Simulation summary

With harmonic transition-state theory on optB88-vdW//rev-vdW-DF2, we obtain for PtCl2_ad → PtCl_ad + Cl_ad on PtSi (011) (Si-terminated, axes b < a < c) (remark: the same calculation in rev-vdW-DF2 missed its lab check on barriers; the surface itself rearranges) a log10(kf/s⁻¹) at 200 °C of 8.2, a log10(kf/s⁻¹) at 300 °C of 8.9, a log10(kf/s⁻¹) at 400 °C of 9.4 and a log10 of the reverse rate coefficient in s⁻¹ per surface site at 300 °C, for unit coverages of the reacting species of 3.5.